ordered Sn0.25Si0.75 (space group Pmmn), -2.25% biaxial strain in the (010) plane | B1WC (remark: doubtful) | calculated bandgap 0.72 eV
Nb4CuAgAl6 (space group C2/m) | PBEsol | lowest zone-center optical phonon frequency (negative if imaginary) 92.73 1/cm
TiBiS2 (space group P-6m2) | PET-OMat-S (machine-learned potential) | E_form -0.94 eV atom⁻¹
HfTi2Fe (space group Immm) | HSE06 (remark: without LO-TO splitting) | highest phonon wavenumber at q = 0 (without LO–TO splitting) 268 1/cm